Computed values

## fifth transition state in the aqueous cleavage of the Si-N bond of Si(NH2)2(OH)-NHSiH3 (a cluster model of silicon nitride) by water (helped by acetic acid), 3 further explicit waters, etchant at 1 mol/L, associative path; at this point: H transfer
ωB97M-V/SMD//B3LYP-D4 results
Si–N(leaving group) Wiberg bond index: 0.65
intrinsic atomic orbital partial charge on the central silicon atom: 1.75 e
charge of the departing N atom in the intrinsic atomic orbital basis: -1.19 e

## Si0.5Ge0.5(100)-(2×1):H surface with one H bonded to each dimer atom, recoil ejection of SiH from the surface, kick along the outward normal to the group SiH as a whole, which has 3 Si-Ge bonds to the surface and whose Si lies 1.47 Å below the highest atom, 1.22 nm² cell at 0 K
r2SCAN meta-GGA results
remark: not checked against measurements
rigid separation energy of neutral SiH from the surface (no atoms relaxed): 6.52 eV

## gas-phase reaction Mo(NEt2)6 + H2O → Mo(NEt2)5(OH) + HNEt2
ωB97M(2)//PBE0-D3(BJ) results
remark: not checked against measurements; a species has a lower, rearranged form
ΔH_298K for the reaction: -50.4 kJ/mol

## a single Cu adatom on Co(0001) with W in a quarter of its top layer
r²SCAN+rVV10 results
remark: not checked against measurements; the added element's arrangement is assumed
surface migration energy by the hopping mechanism, easiest direction: 0.275 eV